Calculations on ZnGa2Te2S2 (P1) with r²SCAN+rVV10 and r²SCAN (remark: signs depend on the cell's orientation) yield a piezoelectric strain coefficient (d11) of 1.8 pC/N, a piezoelectric strain coefficient (d12) of -0.4 pC/N, a piezoelectric strain coefficient (d13) of -0.3 pC/N, a piezoelectric strain coefficient (d14) of -1.0 pC/N, a piezoelectric strain coefficient (d15) of 1.0 pC/N and a piezoelectric strain coefficient (d16) of -0.4 pC/N.
Calculations on CaPd2Al3 (P6/mmm) with r²SCAN yield a plasma energy (a) of 3.6 eV and a plasma energy (c) of 5.4 eV.
With HSE06 with spin–orbit coupling, we obtain for holes in strontium copper indium sulfide SrCuInS3 (P2_1/m) a Seebeck coefficient at 300 K (doping 1e+18 per cm³) of 640 μV/K, a Seebeck coefficient at 300 K (doping 1e+19 per cm³) of 442 μV/K, a Seebeck coefficient at 300 K (doping 1e+20 per cm³) of 242 μV/K and a Seebeck coefficient at 300 K (doping 1e+21 per cm³) of 33 μV/K.
Calculations on kesterite AgCuZnSnSe4 with r²SCAN+rVV10 yield a mean on site force constant (Ag) of 58 N/m, a mean on site force constant (Cu) of 61 N/m, a mean on site force constant (Zn) of 98 N/m, a mean on site force constant (Sn) of 172 N/m and a mean on site force constant (Se) of 128 N/m.